Q: What does an independent-particle absorption spectrum (r2SCAN, shifted to HSE06's gap) give for rock-salt BaS (Fm-3m, No. 225) (gap: HSE06, wavelength: 589, thickness: 500)?
A: The Abbe no. is 14.4.

Task: estimate the an independent-particle absorption spectrum (r2SCAN+rVV10, shifted to HSE06's gap) result for Cd2PO5H (P-1, No. 2) (gap: HSE06, wavelength: 589, thickness: 500).
Answer: Abbe no. 50.2